Computed values

Q: What does r2SCAN+rVV10 give for a single V adatom at a close-packed step of V(110) (remark: this method missed its lab check on metal adatoms; functionals disagree on its spin)?
A: The step-foot adsorption energy, E_ads = E(slab+atom) − E(slab) − E(atom) is -4.740 eV.

Task: estimate the RPBE result for an In monomer at a close-packed step on Rh(100) (remark: the same calculation in r2SCAN+rVV10 missed its lab check on metal adatoms).
Answer: step-foot adsorption energy, E_ads = E(slab+atom) − E(slab) − E(atom) -3.629 eV

Task: estimate the RPBE result for a Pt monomer at a close-packed step on Al(100) (remark: the same calculation in r2SCAN+rVV10 missed its lab check on metal adatoms).
Answer: step-foot adsorption energy, E_ads = E(slab+atom) − E(slab) − E(atom) -6.511 eV

Task: estimate the r2SCAN+rVV10 result for an isolated Ru adatom at the B step of Ru(0001) (triangular microfacet) whose edge row has Ta in every third site (remark: this method missed its lab check on metal adatoms; the program warned about an electronic state; the slab's magnetism may be an artefact; the added element's arrangement is assumed).
Answer: step-foot adsorption energy, E_ads = E(slab+atom) − E(slab) − E(atom) -5.885 eV

Q: What does GGA-PBEsol give for a Hf monomer at a close-packed step on Nb(110) (remark: the same calculation in r2SCAN+rVV10 missed its lab check on metal adatoms)?
A: The step-foot adsorption energy, E_ads = E(slab+atom) − E(slab) − E(atom) is -7.101 eV.

Q: What does RPBE give for a single adatom of Hf at a step of type A (square microfacet) on Cu(111) (remark: the same calculation in r2SCAN+rVV10 missed its lab check on metal adatoms; the adatom is metastable, as it's lower once it enters or rearranges the surface)?
A: The step-foot adsorption energy, E_ads = E(slab+atom) − E(slab) − E(atom) is -4.693 eV.

Q: What does RPBE give for a single Mn adatom at a close-packed step of Au(100) (remark: the same calculation in r2SCAN+rVV10 missed its lab check on metal adatoms)?
A: The step-foot adsorption energy, E_ads = E(slab+atom) − E(slab) − E(atom) is -2.923 eV.

Task: estimate the r2SCAN+rVV10 result for one Ti adatom at the triangular-microfaceted B step of the Hf(0001) surface (remark: this method missed its lab check on metal adatoms; functionals disagree on its spin; the slab's magnetism may be an artefact).
Answer: step-foot adsorption energy, E_ads = E(slab+atom) − E(slab) − E(atom) -4.648 eV

Q: What does RPBE give for a single Ir adatom at an A step (with a square microfacet) of Ni(111) (remark: the same calculation in r2SCAN+rVV10 missed its lab check on metal adatoms)?
A: The step-foot adsorption energy, E_ads = E(slab+atom) − E(slab) − E(atom) is -5.662 eV.

Task: estimate the r2SCAN+rVV10 result for one Pt adatom at the triangular-microfaceted B step of the Zr(0001) surface (remark: this method missed its lab check on metal adatoms; the slab's magnetism may be an artefact).
Answer: step-foot adsorption energy, E_ads = E(slab+atom) − E(slab) − E(atom) -8.019 eV

Task: estimate the RPBE result for one Au adatom at the triangular-microfaceted B step of the Co(0001) surface (remark: the same calculation in r2SCAN+rVV10 missed its lab check on metal adatoms).
Answer: step-foot adsorption energy, E_ads = E(slab+atom) − E(slab) − E(atom) -2.951 eV

Q: What does r2SCAN+rVV10 give for one Sb adatom at the triangular-microfaceted B step of the Ag(111) surface (remark: not checked against measurements)?
A: The step-foot adsorption energy, E_ads = E(slab+atom) − E(slab) − E(atom) is -3.519 eV.